DFT results

When iridium interstitial in amorphous LaAlO$_3$ (total cell charge +1, mean over cells of the lowest-energy site) is calculated with DFT (r2SCAN) (remark: a learned potential made the glass), the Bader charge of Ir is 0.43 e and the net spin moment is 0.0 μB.
When the point defect Ir$_\text{B}$ in hexagonal NbB$_2$ (niobium diboride) (P6/mmm) is calculated with DFT (r2SCAN), the Bader charge of Ir is -1.64 e, the magnetic moment of Ir is 0 μB, the relaxation volume is 15.7 Å³ and the shortest Ir-B distance is 1.99 Å.
We ran DFT (r2SCAN) on interstitial Ir in densified vitreous SiO$_2$ (q = 0 e, averaged over the simulation cells) (remark: the glass is a bond-switching model) and found that its Bader charge of Ir (at the transition state of migration) is -0.07 e, its net spin moment (at the transition state of migration) is 1 μB, its distance from Ir to its nearest atom (at the transition state of migration) is 2.06 Å and its strain energy of the glass (at the transition state of migration) is 3.68 eV.
When iridium interstitial in amorphous Ta$_3$N$_5$ (total cell charge +3, mean over cells of the lowest-energy site) is calculated with DFT (r2SCAN) (remark: a learned potential made the glass), the Bader charge of Ir is 1.02 e and the net spin moment is 0.0 μB.
We ran DFT (r2SCAN) on an extra Ir atom in amorphous sp²-bonded BN (charge +1, mean over cells) (remark: the glass is a bond-switching model; the guest binds to a flaw of the glass in some cells) and found that its Bader charge of Ir (at the start of migration) is 0.41 e, its net spin moment (at the start of migration) is 0.0 μB, its distance from Ir to its nearest atom (at the start of migration) is 2.00 Å and its strain energy of the glass (at the start of migration) is 0.80 eV.
We ran DFT (r2SCAN) on interstitial Ir in β-Si3N4 (P63/m) (charge +3, atom: Ir with 6 N at 2.27 Å and 6 Si at 2.84 Å, part of the defect) and found that its Bader charge of Ir (ground state) is 0.90 e.
We ran r2SCAN on r2SCAN+rVV10 geometries on a surface Ir atom (bonded to 9 Ir, and to C and Ir of the adsorbate; 0.2 Å above the adsorbate-free surface's top heavy atom) beside intact adsorbed (1,5-cyclooctadiene)(ethylcyclopentadienyl)iridium on pristine iridium (111) substrate (surface coverage 0.63 nm⁻²) (remark: partly dissociated, with a bond stretched by over 18%) and found that its Bader charge of Ir (ground state) is 0.03 e and its Bader charge of Ir (with the core hole, counting its charge) is -0.13 e.
When an extra iridium atom in H-free silicon oxycarbide glass containing 9% C (total cell charge -1, mean over cells of the lowest-energy site) is calculated with DFT (r2SCAN) (remark: the glass is a bond-switching model), the Bader charge of Ir is -0.92 e and the net spin moment is 0.0 μB.